First-principles data

[DD-PBE0 on HSE06 geometries] monoclinic HfO2 in P21/c, No. 14, Rh at the Hf position, charge +1, spin 1, about C1 symmetry, nucleus: Rh with 6 O at 1.84 to 2.14 Å, part of the defect and with the most spin (remark: transition-metal guests' couplings missed their lab check; the orbital term is left out, and may be large): isotropic ¹⁰³Rh hyperfine coupling a = 37.8 MHz, anisotropic ¹⁰³Rh hyperfine constant b (A∥ = a + 2b) = -10.7 MHz